formula; space group; case; theory; remark; result; measured
TiNi2ZnAl4; I4/mmm; molybdenum atom occupying a titanium lattice site (Mo_Ti), sublattice concentration 1/4; r²SCAN; -; DOS near EF (about ±0.4 eV) 0.330 states/eV per atom; -
uranyl chloride; R-3m; -; MS2; doubtful; hole effective mass mh* harmonically averaged over directions 1.986 m_0; -
BaAs2P; C2/m; Si substituting for P, 1 in 8; optB88-vdW; doubtful: it includes the strain energy of another functional's geometry; substitution energy E_sub 0.74 eV; -
VPt3; Pm-3m; -; HSE; -; "DOS near EF (about ±0.4 eV) 0.494 states/eV per atom; DOS spin polarization near EF 18.83 %; largest on-site spin moment 1.865 μB"; VPt3 (phase not stated): ordered moment = 1 μB (for V, 1.7 K, atomically ordered)
Ta3W2Fe; P4/mmm; neutral iron-on-tantalum antisite defect (Fe_Ta) (8-fold site), 24-atom simulation cell; GGA-PBEsol; -; "DOS near EF (about ±0.4 eV) 0.730 states/eV per atom; DOS spin polarization near EF 23.97 %; total spin magnetic moment of the cell 3.545 μB; largest on-site spin moment 1.490 μB"; -
TiCoGe; P6_3mc; (10-10) slab, 10.3 Å thick film; LDA; -; DOS near EF (about ±0.2 eV) 1.065 states/eV per atom; -
cubic calcium metasilicate perovskite; -; -; N12; -; "calculated largest energy gap near the Fermi level 4.482 eV; calculated highest occupied to lowest unoccupied eigenvalue gap 4.482 eV"; -
Tl2CSe2S; Cc; -; r²SCAN; -; "hole effective mass mh* harmonically averaged over directions 1.232 m_0; ΔE_mix vs. C2/c Tl2CS3 and C2/c Tl2CSe3 -4.336 meV per atom"; -
Hf6RhSn2; P-62m; scandium atom occupying a hafnium lattice site (Sc_Hf) (13-fold site), sublattice concentration 1/18; r²SCAN; -; "a-axis lattice constant 7.970 angstrom; lattice parameter c 3.454 angstrom; avg. dopant–NN distance (13 neighbors) 3.216 angstrom; relative change in volume per atom 0.327 %"; -
SrPdAuGa2; Cmme; -; HSE12s; -; DOS near EF (about ±0.4 eV) 0.418 states/eV per atom; -
La4YAu5; P4/mmm; (101) slab, 14.4 Å thick film; GGA-PBEsol; -; WF 3.34 eV; -
Hf6C5O; C2/m; (010) slab, 4.9 Å thick film; HSE; -; DOS near EF (about ±0.2 eV) 0.443 states/eV per atom; -